Simulation summary

[r²SCAN] Co4Pt5 in I4/mmm: volume = 13.5 Å3/atom
[r²SCANh] MgHg3Se4 in P-43m: volume = 28.5 Å3/atom
[r²SCAN] Ba8In6O17 in C2/m: volume = 17.7 Å3/atom
[r²SCAN] ZrFe2SiC in Cmcm: volume = 12.5 Å3/atom
[r²SCANh] triclinic InGa8Al7As8P8 in P1: volume = 21.8 Å3/atom
[r²SCAN+rVV10] Sc2GeO5 in C2/c: volume = 12.3 Å3/atom
[r²SCAN+rVV10] cubic scandium nickel silicide Sc2NiSi in Fm-3m: volume = 16.5 Å3/atom
[r²SCAN] cubic Hf6Ni7Al16 intermetallic in Fm-3m: volume = 14.7 Å3/atom